Calculated properties

When the first intermediate in the aqueous cleavage of the Si-F bond of Si(OH)3-F by water (6 further explicit waters, in pure water, associative path; at this point: adduct) is calculated with B3LYP-D4/C-PCM, the length of the Si–F bond to the leaving group is 1.713 Å.